CdPo (F-43m), (110) surface, 9.5 Å film; r²SCAN+D3(BJ); valence band maximum below the vacuum level 5.10 eV
monoclinic Pt₃Sn₂SeS₉ (Cm), free-standing 2D crystal, 1 layer; SCAN+rVV10 (remark: doubtful); valence band maximum below the vacuum level 6.09 eV
RbCaSb, slab model of the (100) surface, about 11 Å thick; r2SCAN; valence band maximum below the vacuum level 3.37 eV
orthorhombic In₅N₂PAs₂ (Imm2), (100)-oriented surface, 5.9 Å film; LDA; valence band maximum below the vacuum level 5.05 eV
TaMoReS₆, free-standing 2D crystal; vdW-DF3-opt1; valence band maximum below the vacuum level 5.77 eV
WMo2AlN4 (P3m1), (11-20) surface, 5.9 Å film; PBEsol; valence band maximum below the vacuum level 4.00 eV
RaGa2Br6, neutral Ra vacancy in a sheet, 36-atom cell; HSE06; valence band maximum below the vacuum level 6.42 eV
rhombohedral PbSnTe₂ (R3m), (112̄0)-oriented surface, 4.4 Å film; vdW-DF2; valence band maximum below the vacuum level 5.09 eV
rhombohedral FrRhF₆ (R3̄), (112̄0)-oriented surface, 4.0 Å film; HSE06; valence band maximum below the vacuum level 8.83 eV
monoclinic Ca₂MoO₅ (C2), (100)-oriented surface, 8.6 Å film; HSEsol; valence band maximum below the vacuum level 6.22 eV
La2GeI2 (P-3m1), sheet, 1 layer; HISS; valence band maximum below the vacuum level 5.34 eV
GaAlN2 (Pna21), (010) surface, 6.3 Å film; r2SCAN; valence band maximum below the vacuum level 6.03 eV
monoclinic In₅N₂P₃ (Cm), (010)-oriented surface, 7.8 Å film; PBEsol; valence band maximum below the vacuum level 5.29 eV
monoclinic CrPS₃Te (C2/m), free-standing 2D crystal, 1 layer; r2SCAN; valence band maximum below the vacuum level 6.08 eV
RhClI2 (C2/m), sheet, 1 layer; MS0; valence band maximum below the vacuum level 6.09 eV
rhombohedral cadmium sulfide (CdS) (R3m), (112̄0)-oriented surface, 8.2 Å film; LDA; valence band maximum below the vacuum level 6.26 eV [observed: CdS (phase not stated): ionisation energy = 7.26 eV (photothreshold)]
cubic Ca2Sn (Fm-3m), (110) surface, 10.6 Å film; HSE06; valence band maximum below the vacuum level 3.70 eV
Na₂Li₂PbSb₂, slab model of the (101̄1) surface, about 8 Å thick (on the ordered crystal's own axes); r2SCAN; valence band maximum below the vacuum level 3.89 eV
orthorhombic Sc₂Se₂Te (Immm), (100)-oriented surface, 7.8 Å film; r2SCAN; valence band maximum below the vacuum level 5.08 eV
trigonal MgZn₃S₃Se (P3m1), (112̄0)-oriented surface, 5.8 Å film; MS1; valence band maximum below the vacuum level 6.12 eV
tetragonal lithium oxide (Li₂O) (P4₂/mnm), (101)-oriented surface, 12.4 Å film; PBEsol; valence band maximum below the vacuum level 4.00 eV
trigonal MgBeZnTe₃ (P3m1), (112̄0)-oriented surface, 4.2 Å film; PBEsol; valence band maximum below the vacuum level 5.69 eV
Cu₂SiS₃, slab model of the (010) surface, about 11 Å thick (on the ordered crystal's own axes); WC; valence band maximum below the vacuum level 4.63 eV
IrBiSe (P21/c), (100) surface, 12.7 Å film; BEEF-vdW; valence band maximum below the vacuum level 4.53 eV
AgNiO2, (001) film, about 7 Å thick (on the ordered crystal's own axes); r2SCAN; valence band maximum below the vacuum level 5.25 eV
rhombohedral potassium lanthanum sulfide (KLaS₂) (R3̄m), (112̄0)-oriented surface, 12.7 Å film; r2SCAN; valence band maximum below the vacuum level 4.58 eV
KHgSe (C2/m), (001) surface, 14.5 Å film; HSE06@PBE; valence band maximum below the vacuum level 3.66 eV
Pt₃TeS₄Se, free-standing 2D crystal; HISS (remark: doubtful); valence band maximum below the vacuum level 6.24 eV
orthorhombic CaMgS₂ (Cmcm), (001)-oriented surface, 10.9 Å film; rev-vdW-DF2; valence band maximum below the vacuum level 5.43 eV
SrCuNiF6 (C2), (100) surface, 5.4 Å film; HSE06; valence band maximum below the vacuum level 8.46 eV
hexagonal bismuth tellurochloride (BiTeCl) (P6₃mc), free-standing 2D crystal, 2 layers; PBEsol (remark: doubtful); valence band maximum below the vacuum level 5.12 eV
monoclinic HgZn₂SSe₂ (Cm), (010)-oriented surface, 4.0 Å film; r2SCAN; valence band maximum below the vacuum level 5.97 eV